| Compound | Theory | Remark | Harmonic free energy of adsorption at 10 Pa (200 °C) [eV] | Harmonic free energy of adsorption at 10 Pa (300 °C) [eV] | Harmonic free energy of adsorption at 10 Pa (400 °C) [eV] |
|---|---|---|---|---|---|
| Al(N(CH3)2)F2 adsorbed on Al/Ru-terminated RuAl(110) | optB88-vdW//rev-vdW-DF2 | the same calculation in rev-vdW-DF2 missed its lab check on binding energies | -0.94 | -0.66 | -0.37 |